Computed values

Ag3FeF8 (space group P1, #1), (010) face, outermost layer F, subsurface AgF, from the bulk band edges by r2SCAN => ionization energy 7.1 eV
CaYCuTe3 (space group P2_1/m, #11), (001) face, outermost layer 2 Te, subsurface Y, from the bulk band edges by HSE06 => ionization energy 5.1 eV
Eu2PdH4 (space group Pnma, #62), (001) face, outermost layer Eu, subsurface 2 H, from the bulk band edges by HSE06 => ionization energy 2.6 eV
SrCuV2O7 (space group Pnma, #62), (101) face, outermost layer 2 O, subsurface Cu (out of CuV), V (out of CuV), 2 O and 2 O, from the bulk band edges by HSE06 => ionization energy 9.0 eV